Simulation summary

r²SCAN gives Y5Ni2Pb intermetallic (space group I4/mcm) a crystallographic density D_x of 6.40 g/cm³ and an E_coh per atom of 4.50 eV/atom.